NaGaGe2O6 pyroxene by r2SCAN+rVV10 -> shear modulus 54 GPa, Young's modulus 138 GPa
cubic ZrRu3C in Pm-3m, cubic by DFT (r2SCAN) -> shear modulus 167 GPa, Young's modulus 417 GPa
orthorhombic BaSr2IrO5 in Immm, orthorhombic by DFT (r2SCAN) -> shear modulus 62 GPa, Young's modulus 159 GPa
trigonal ScTiBe2Si2 in P-3m1, trigonal by DFT (r2SCAN) -> shear modulus 95 GPa, Young's modulus 226 GPa
hexagonal Eu3SiO5 in P6_3mc, hexagonal by DFT (r2SCAN) -> shear modulus 43 GPa, Young's modulus 112 GPa
CaAl3 in Pm-3m, no spin by DFT (r2SCAN) -> shear modulus 61 GPa, Young's modulus 138 GPa
YRuIrB2 in F222 by DFT-PBE -> shear modulus 51.3 GPa, Young's modulus 141 GPa
CuAlCl4 in P-42c by DFT (r2SCAN) -> shear modulus 8 GPa, Young's modulus 20 GPa
cubic RaHfO3 in Pm-3m, cubic by DFT (r2SCAN) -> shear modulus 108 GPa, Young's modulus 267 GPa
trigonal KNb2CTe2 in P-3m1, trigonal by DFT (r2SCAN) -> shear modulus 39 GPa, Young's modulus 101 GPa
monoclinic In2Ti3TeO12 in P2, monoclinic by DFT (r2SCAN) -> shear modulus 84 GPa, Young's modulus 216 GPa
cubic Y2NiRh in Fm-3m, cubic by DFT (r2SCAN) -> shear modulus 37 GPa, Young's modulus 100 GPa